EuGaTeO6 (P-31c, no. 163) | r2SCAN | electron eff. mass (ab plane) 14 m0 | effective electron mass in the c direction 11 m0
LiAcVN3 (Cmcm, no. 63) | r2SCAN | electric field gradient (EFG) Vzz at lithium nuclei 0.15 ×10²¹ V/m² | asymmetry parameter of the electric field gradient at Li 0.76 | Li NQCC (absolute value) 0.145 MHz | highest Li NQR frequency 0.079 MHz | electric field gradient (EFG) Vzz at actinium nuclei 28.6 ×10²¹ V/m² | asymmetry parameter of the electric field gradient at Ac 0.21
Tl2VBr4 (Pbam, no. 55) | HSE06 | maximum absolute local magnetic moment on V (atomic-sphere integration) 2.59 Bohr magnetons
layered perovskite BaLa4Ti4O15 | r2SCAN | per-atom electron population of the occupied Ti(3d) states 2.0 | occupied Ti 3d band centre relative to the VBM -2.88 eV | per-atom electron population of the occupied O(2p) states 4.9 | occupied O 2p band centre relative to the VBM -1.92 eV